Calculations on SrTiO₃ perovskite ((001) film clamped to the lattice of BaSnO3, space group Ima2, pseudocubic axes a ≤ b, single domain at 0 K and fixed strain) with DFT-LDA (remark: the same calculation in r2SCAN+rVV10 missed its lab check; the cell is polar, so this may be a frozen ferroelectric's response; omits the quantum motion that keeps real SrTiO3 non-polar) yield a lowest principal static dielectric constant of 19.7, an intermediate principal value of the static permittivity tensor of 34.9 and a static dielectric constant εs (largest principal component) of 38.6.

With DFT-LDA, we obtain for Sr-site co-doped Ruddlesden-Popper Sr₃Ti₂O₇ (2 La + 2 Na per 2-formula-unit cell) (lowest arrangement found, stress-free, space group Cc, the ideal Ruddlesden-Popper cell's axes a ≤ b, single domain at 0 K and fixed strain) (remark: the same calculation in r2SCAN+rVV10 missed its lab check; a very soft mode makes the permittivity uncertain along one axis; the cell is polar, so this may be a frozen ferroelectric's response) a lowest principal static dielectric constant of 17.6, an intermediate principal value of the static permittivity tensor of 68.0 and a static dielectric constant εs (largest principal component) of 78.3.

Calculations on anatase TiO2 with 1 Er for Ti and 1 interstitial H in 8 formula units (lowest arrangement found, stress-free, space group P1, the ideal anatase cell's axes a ≤ b, single domain at 0 K and fixed strain) with DFT-LDA (remark: the same calculation in r2SCAN+rVV10 missed its lab check; functionals disagree over twofold along one direction; functionals disagree on whether it's polar; the cell is polar, so this may be a frozen ferroelectric's response) yield a lowest principal static dielectric constant of 23.0, an intermediate principal value of the static permittivity tensor of 35.6 and a static dielectric constant εs (largest principal component) of 46.6.

Calculations on a rock-salt MgO supercell with 2 of its 16 Mg atoms replaced by Be (one quasi-random cell, (111) film at +2% biaxial strain, space group P1, pseudocubic axes a ≤ b ≤ c, single domain at 0 K and fixed strain) with GGA-PBEsol (remark: the same calculation in r2SCAN+rVV10 missed its lab check; r2SCAN+rVV10 misses the rise in permittivity seen in real (Be,Mg)O films) yield a lowest principal static dielectric constant of 10.4, an intermediate principal value of the static permittivity tensor of 10.9 and a static dielectric constant εs (largest principal component) of 11.7.

With DFT-LDA, we obtain for the 8-formula-unit perovskite SrTiO₃ cell containing 2 Ta in place of Ti and 1 vacant Sr site (lowest-energy configuration found, zero stress, space group P2, pseudocubic axes a ≤ b ≤ c, single-domain response at 0 K and constant strain) (remark: the same calculation in r2SCAN+rVV10 missed its lab check; the cell is polar, so this may be a frozen ferroelectric's response; omits the quantum motion that keeps real SrTiO3 non-polar) a lowest principal static dielectric constant of 57.8, an intermediate principal value of the static permittivity tensor of 156 and a static dielectric constant εs (largest principal component) of 189.

With GGA-PBEsol, we obtain for an anatase cell of 8 TiO₂ units with 1 of its titanium atoms replaced by cerium (stress-free, space group Cm, the ideal anatase cell's axes a ≤ b, single domain at 0 K and fixed strain) (remark: the same calculation in r2SCAN+rVV10 missed its lab check; a very soft mode makes the permittivity uncertain along one axis; functionals give different space groups; the cell is polar, so this may be a frozen ferroelectric's response) a lowest principal static dielectric constant of 26.3, an intermediate principal value of the static permittivity tensor of 187 and a static dielectric constant εs (largest principal component) of 226.

With r2SCAN+rVV10 with PBEsol's Born charges and ε∞, we obtain for (La, F) co-doped anatase TiO₂ (2 La_Ti + 2 F_O in 8 f.u.) (most stable configuration found, cell and ions fully relaxed, P-1 symmetry, ideal anatase axes (a ≤ b), single-domain response at fixed strain, T = 0 K) (remark: this method missed its lab check; the anatase cell is partly reconstructed) a lowest principal static dielectric constant of 20.3, an intermediate principal value of the static permittivity tensor of 58.4 and a static dielectric constant εs (largest principal component) of 93.2.

With DFT-LDA, we obtain for perovskite SrTiO3 with 1 Hf for Ti in 4 formula units ((001) film clamped to the lattice of SrMoO3, space group P1, pseudocubic axes a ≤ b, single domain at 0 K and fixed strain) (remark: the same calculation in r2SCAN+rVV10 missed its lab check; for one orientation of the dopants; the cell is polar, so this may be a frozen ferroelectric's response; omits the quantum motion that keeps real SrTiO3 non-polar) a lowest principal static dielectric constant of 62.7, an intermediate principal value of the static permittivity tensor of 82.0 and a static dielectric constant εs (largest principal component) of 108.

With GGA-PBEsol, we obtain for rutile-phase TiO₂ in which, per 16 formula units, Ta occupies 4 of the Ti sites and 1 Ti site is left empty (configuration: lowest energy found, geometry: stress-free, space group: C2, axes: ideal rutile with a ≤ b, single domain, 0 K, fixed strain) (remark: the same calculation in r2SCAN+rVV10 missed its lab check; the rutile cell can't hold a distortion that may lower it; functionals disagree on whether it's polar; the cell is polar, so this may be a frozen ferroelectric's response; undoped rutile TiO2 comes out much too soft) a lowest principal static dielectric constant of 156, an intermediate principal value of the static permittivity tensor of 186 and a static dielectric constant εs (largest principal component) of 233.

Calculations on rutile TiO2 with 1 Sr for Ti and 2 F for O in 8 formula units (lowest arrangement found, stress-free, space group Imm2, the ideal rutile cell's axes a ≤ b, single domain at 0 K and fixed strain) with r2SCAN+rVV10 with PBEsol's Born charges and ε∞ (remark: this method missed its lab check; undoped rutile TiO2 comes out much too soft) yield a lowest principal static dielectric constant of 13.1, an intermediate principal value of the static permittivity tensor of 30.6 and a static dielectric constant εs (largest principal component) of 57.7.

With GGA-PBEsol, we obtain for perovskite CaZrO3 ((111) film at 0% biaxial strain, space group P21/c, pseudocubic axes a ≤ b ≤ c, single domain at 0 K and fixed strain) (remark: not checked against measurements) a lowest principal static dielectric constant of 33.0, an intermediate principal value of the static permittivity tensor of 36.7 and a static dielectric constant εs (largest principal component) of 64.4.

Calculations on a (110)-oriented SrTiO₃/SrZrO₃ perovskite superlattice (1 and 1 cation planes in turn, stress-free, space group P21, pseudocubic axes a ≤ b, single domain at 0 K and fixed strain) with GGA-PBEsol (remark: the same calculation in r2SCAN+rVV10 missed its lab check; the cell is polar, so this may be a frozen ferroelectric's response; omits the quantum motion that keeps real SrTiO3 non-polar) yield a lowest principal static dielectric constant of 27.4, an intermediate principal value of the static permittivity tensor of 48.1 and a static dielectric constant εs (largest principal component) of 64.5.